Computed values

## am-HfO₂ with 6.7 F per nm² of surface, reaction Hf(Me2amd)2* + F* + H(Me2amd)(g) → Hf(Me2amd)3* + HF(g) (Me2amd = N,N'-dimethylacetamidinate) at a top Hf atom (originally bonded to 5 F and 1 O), 1.19 nm² cell
RPBE//r²SCAN+rVV10 results
remark: not checked against measurements; a state may be metastable; crowded by its periodic images; one patch of a glass that a learned potential made; the surface is metastable, as it has a lower form
reaction energy of the ligand's uptake: 1.51 eV

## fluorinated α-Al₂O₃(0001) with 10.2 F/nm², reaction Al(NMe2)* + F* + Ga(NMe2)3(g) → Al(NMe2)2* + GaF(NMe2)2(g) at a top Al atom (originally bonded to 3 F and 3 O), in a rebuilt form of the surface, 1.37 nm² cell
RPBE//r²SCAN+rVV10 results
remark: not checked against measurements; the starting site has a lower form; the surface has many rebuilt forms, and lower ones may exist
reaction energy of the ligand's uptake: 0.20 eV